Crystal & System & Theory & Result \\
\hline
silylation channel of the gas-phase BBr₃ + SiHCl₃ reaction leading to BBr₂SiCl₃ + HBr & - & ωB97X-D3(BJ) & internuclear separation of the reacting B–Br bond in the first reactant 1.89 Å; BO_Mayer(B–Br) of the reacting bond in reactant 1 1.38; Hirshfeld charge q_B in reactant 1 0.09 e; reacting H-Si bond distance in reactant 2 1.47 Å; Mayer bond order (MBO) of the reactive H–Si bond in the second reactant 0.94 \\
activated complex through which BBr₃ and Al(C₂H₅)₃ exchange ligands in the gas phase to form BBr₂CH₂CH₃ and Al(C₂H₅)₂Br & singlet pathway & ωB97X-D3(BJ) & B-Br distance (breaking bond) 1.96 Å; B-Br Mayer bond order (breaking bond) 1.11; Al-C distance (breaking bond) 2.01 Å; Al-C Mayer bond order (breaking bond) 0.88; forming B–C bond length 2.59 Å; Mayer bond order of the forming B-C bond 0.21 \\